DFT results

| Formula | Symmetry | Case | Functional | Remark | Result |
|---|---|---|---|---|---|
| NbW₃ | P4/mmm, tetragonal | - | MACE-MPA-0 (machine-learned potential) | - | Hill-averaged shear modulus GH 123.4 GPa; Hill Young's modulus EH 328.1 GPa; elastic modulus C11 549.0 GPa; elastic modulus C12 210.6 GPa; elastic modulus C13 209.0 GPa; elastic modulus C33 539.5 GPa |
| Na2GeBr4 | Cmmm | - | PBEsol | - | mean atomic volume 29.2 Å³ per atom |
| SrPtPb3 | I4mm | at 5 GPa | PBEsol | - | lowest zone-centre optic mode frequency (negative when imaginary) 28.58 cm-1 |
| MgScCo₃Ni | R3m, rhombohedral | - | OFR2 | - | magnetic moment 0.61 μB per atom |
| InAl2NP2 | Imm2 | - | PBEsol | - | vt (polycrystal) 3.625 km/s; ΘD (elastic) 457.9 K |
| In₂AlNAs₂ | I4̄m2, tetragonal | +0.5% biaxial strain in the (001) plane | HSE06 | - | calculated E_gap 0.15 eV |
| TaCu | P4/nmm, tetragonal | - | EAM (force field) | doubtful: it relaxed to a cell whose proportions differ from the given one's by over 8% | lowest zone-centre optic mode frequency (negative when imaginary) 112.1 cm-1 |
| L12 Au₃Cu | - | +1% biaxial strain in the (110) plane | EAM (force field) | - | energy difference ΔE with respect to the unstrained lattice 1.856 meV/atom; average in-plane stress (σxx + σyy)/2 (tensile > 0) 1.940 GPa |
| Ba2IrZnN | P4/mmm | +1% uniaxial strain along [110] | HISS | - | mean atomic volume 25.4 Å³ per atom |
| In₂PbBr₂I₂ | C2/m, monoclinic | - | SevenNet-l3i5 (machine-learned potential) | - | Hill-averaged shear modulus GH 3.64 GPa; Hill Young's modulus EH 9.74 GPa; isotropic Poisson ratio (VRH) 0.338; longitudinal sound velocity vl (polycrystalline) 1.751 km/s; vt (polycrystal) 0.866 km/s; ΘD (elastic) 83.54 K |
| Ti₂Ag | I4/mmm, tetragonal | - | PBEsol | - | mean atomic volume 16.6 Å³ per atom |
| Ba₂MgCl₆ | P6̄2m, hexagonal | - | PBEsol | - | ΘD (elastic) 203.0 K |
| ScSbV2O8 | P2 | - | LAK | doubtful: it includes the strain energy of another functional's geometry | ΔEf -2.57 eV atom⁻¹ |
| GaAlSb₂ | P2₁/m, monoclinic | - | r²SCAN | - | mean bond length between the Sb site and its 4 nearest neighbours 2.719 Å |
| ScInSSe | R3m, rhombohedral | - | PBEsol | - | mean atomic volume 23.0 Å³ per atom |
| CaCdAl₄ | F4̄3m, cubic | - | PBEsol | doubtful: two programs disagree under PBEsol | total EPC strength λ 0.750 |
| MgYZn₄ | P6/mmm, hexagonal | - | HSE06 | - | ΔEf -0.30 eV atom⁻¹ |
| NbZr₃Ti₂N₆ | P3̄m1, trigonal | - | r²SCAN | - | ρ 6.883 g/cm^3; mean nearest-neighbor separation 2.206 Å; cell parameter a 3.149 Å; lattice parameter c 15.35 Å; mean bond length between the Nb site and its 6 nearest neighbours 2.228 Å |
| La₆Sb₃Se₂S | C2/m, monoclinic | +3% uniaxial strain along [010] | optB88-vdW | - | D(E) averaged from about 0.4 eV below to about 0.4 eV above EF 0.516 states/eV per atom; energy difference ΔE with respect to the unstrained lattice 12.39 meV/atom; tension-positive uniaxial stress 3.903 GPa |
| NaLiAgSb | F4̄3m, cubic | - | PET-MAD-S 1.6 (machine-learned potential) | - | Hill-averaged shear modulus GH 22.88 GPa; Hill Young's modulus EH 57.60 GPa; elastic modulus C11 55.29 GPa; elastic modulus C12 32.01 GPa; elastic modulus C44 35.88 GPa; isotropic Poisson ratio (VRH) 0.259 |
| Ba₂SeH₂ | I4/mmm, tetragonal | - | AM05 | - | ΘD (elastic) 211.7 K |
| Sc₃Pt₂Al | Immm, orthorhombic | - | HSE06 | - | ΘD (elastic) 284.8 K |
| BaPtCuZn | R3m, rhombohedral | - | r²SCAN | - | electron-phonon resistivity at 300 K 24.8 μΩ cm |
| Li₂AgZn | P4/mmm, tetragonal | at 6 GPa | vdW-DF2 | doubtful: it relaxed to a cell whose proportions differ from the given one's by over 8% | lowest zone-centre optic mode frequency (negative when imaginary) 102.2 cm-1 |
| NbSb2 | Immm | - | HSEsol+SOC | - | D(E) averaged from about 0.2 eV below to about 0.2 eV above EF 0.730 states/eV per atom |
| MgCd₂S₃ | P3m1, trigonal | +3.6% biaxial strain in the (0001) plane | GW (G₀W₀@PBE) | - | calculated Eg^dir 2.288 eV |
| MgTa₃C | Pm3̄m, cubic | - | PBEsol | - | bulk modulus B 198 GPa |
| ZnCuIr₄Sn₄ | C2/m, monoclinic | - | SevenNet-l3i5 (machine-learned potential) | - | bulk modulus B 135 GPa |
| Rb₂NbSeBr₃Cl₂ | Fmm2, orthorhombic | - | mBEEF | - | ΔEf -1.59 eV atom⁻¹ |
| Ag₅Al | P4/mmm, tetragonal | at 3 GPa | r²SCAN | - | mean atomic volume 16.5 Å³ per atom |
| zinc-blende magnesium selenide | - | +3% biaxial strain in the (001) plane | LDA | - | energy difference ΔE with respect to the unstrained lattice 5.250 meV/atom; average in-plane stress (σxx + σyy)/2 (tensile > 0) 1.068 GPa |
| LaTiPt₂Ga | I4̄m2, tetragonal | - | HISS | - | mean atomic volume 19.8 Å³ per atom |